NbH (niobium monohydride) (No. 139), (001) biaxial strain, ε = -1.5% | GGA-PBEsol | average volume per atom: 9.7 Å³ per atom
MnCo4Ni3 (No. 115), uniaxial strain ε = +1% along [001] | MEAM (force field) | average volume per atom: 11.2 Å³ per atom